DFT results

| compound | symmetry | functional | remark | result |
|---|---|---|---|---|
| AgBi(SeO₄)₂ | I4̄, no. 82 | r2SCAN | signs depend on the cell's orientation | electronic term of the EO tensor element r13 1.13 pm/V; electronic term of the EO tensor element r51 1.16 pm/V; electronic term of the EO tensor element r41 0.01 pm/V; electronic term of the EO tensor element r63 0.01 pm/V |
| α-Na2S2 | P-62m | r2SCAN | signs depend on the cell's orientation | electronic term of the EO tensor element r11 0.14 pm/V |
| ZnHfN₂ | I4̄2d, no. 122 | r2SCAN | signs depend on the cell's orientation | electronic term of the EO tensor element r63 -2.50 pm/V; electronic term of the EO tensor element r41 -2.38 pm/V |
| Ga₂Te₂Se | Cc, no. 9 | r2SCAN and r2SCAN+rVV10 | signs depend on the cell's orientation | electronic term of the EO tensor element r33 6.15 pm/V; electronic term of the EO tensor element r13 -1.52 pm/V; electronic term of the EO tensor element r11 0.96 pm/V; electronic term of the EO tensor element r51 -1.40 pm/V; electronic term of the EO tensor element r23 -1.05 pm/V; electronic term of the EO tensor element r42 -1.01 pm/V |
| WMo₃S₈ | P6̄m2, no. 187 | r2SCAN and r2SCAN+rVV10 | signs depend on the cell's orientation | electronic term of the EO tensor element r22 0.10 pm/V |
| ZrTe₅ | Cm, no. 8 | r2SCAN and r2SCAN+rVV10 | signs depend on the cell's orientation | electronic term of the EO tensor element r42 1.49 pm/V; electronic term of the EO tensor element r11 -4.61 pm/V; electronic term of the EO tensor element r51 -1.69 pm/V; electronic term of the EO tensor element r62 -0.05 pm/V; electronic term of the EO tensor element r21 -0.02 pm/V; electronic term of the EO tensor element r53 -0.95 pm/V |
| Ag2CdSiSeS3 | Cm | r2SCAN | signs depend on the cell's orientation | electronic term of the EO tensor element r42 0.66 pm/V; electronic term of the EO tensor element r51 -1.13 pm/V; electronic term of the EO tensor element r13 -1.13 pm/V; electronic term of the EO tensor element r23 0.68 pm/V; electronic term of the EO tensor element r11 -0.31 pm/V; electronic term of the EO tensor element r31 -0.53 pm/V |
| SbP₅ | Cm, no. 8 | r2SCAN and r2SCAN+rVV10 | signs depend on the cell's orientation | electronic term of the EO tensor element r33 19.4 pm/V; electronic term of the EO tensor element r31 -4.64 pm/V; electronic term of the EO tensor element r11 -3.01 pm/V; electronic term of the EO tensor element r53 -2.14 pm/V; electronic term of the EO tensor element r51 1.33 pm/V; electronic term of the EO tensor element r13 1.15 pm/V |
| Ga3AsSe3 | Cm | r2SCAN and r2SCAN+rVV10 | signs depend on the cell's orientation | electronic term of the EO tensor element r42 3.32 pm/V; electronic term of the EO tensor element r23 3.20 pm/V; electronic term of the EO tensor element r31 2.26 pm/V; electronic term of the EO tensor element r11 -2.71 pm/V; electronic term of the EO tensor element r53 2.27 pm/V; electronic term of the EO tensor element r21 0.99 pm/V |
| Se₂F | P1, no. 1 | r2SCAN and r2SCAN+rVV10 | signs depend on the cell's orientation | electronic term of the EO tensor element r13 -3.62 pm/V; electronic term of the EO tensor element r11 2.64 pm/V; electronic term of the EO tensor element r53 0.58 pm/V; electronic term of the EO tensor element r31 0.08 pm/V; electronic term of the EO tensor element r51 -1.66 pm/V; electronic term of the EO tensor element r12 -2.08 pm/V |
| Lu₄Zr₃O₁₂ | P1, no. 1 | r2SCAN | signs depend on the cell's orientation | electronic term of the EO tensor element r62 -0.16 pm/V; electronic term of the EO tensor element r11 -0.05 pm/V; electronic term of the EO tensor element r12 0.07 pm/V; electronic term of the EO tensor element r21 -0.16 pm/V; electronic term of the EO tensor element r13 -0.11 pm/V; electronic term of the EO tensor element r61 0.07 pm/V |
| Y₆Al₂SiS₁₄ | P3, no. 143 | r2SCAN | signs depend on the cell's orientation | electronic term of the EO tensor element r33 -0.68 pm/V; electronic term of the EO tensor element r13 0.15 pm/V; electronic term of the EO tensor element r51 0.15 pm/V; electronic term of the EO tensor element r11 -0.18 pm/V; electronic term of the EO tensor element r22 -0.09 pm/V; electronic term of the EO tensor element r41 0.00 pm/V |
| Na₄SnSe₄ | P4̄2₁c, no. 114 | r2SCAN and r2SCAN+rVV10 | signs depend on the cell's orientation | electronic term of the EO tensor element r41 -2.29 pm/V; electronic term of the EO tensor element r63 -2.25 pm/V |
| W₃MoSe₂S₆ | P3m1, no. 156 | r2SCAN and r2SCAN+rVV10 | signs depend on the cell's orientation | electronic term of the EO tensor element r33 0.25 pm/V; electronic term of the EO tensor element r51 0.10 pm/V; electronic term of the EO tensor element r13 0.04 pm/V; electronic term of the EO tensor element r22 0.02 pm/V |
| Al₂Sn₂S₅ | Pna2₁, no. 33 | r2SCAN | signs depend on the cell's orientation | electronic term of the EO tensor element r33 -1.72 pm/V; electronic term of the EO tensor element r23 -1.09 pm/V; electronic term of the EO tensor element r42 -0.99 pm/V; electronic term of the EO tensor element r51 0.08 pm/V; electronic term of the EO tensor element r13 0.09 pm/V |
| Ca₄Sb₂S | I4̄2d, no. 122 | r2SCAN and r2SCAN+rVV10 | signs depend on the cell's orientation | electronic term of the EO tensor element r63 0.21 pm/V; electronic term of the EO tensor element r41 0.20 pm/V |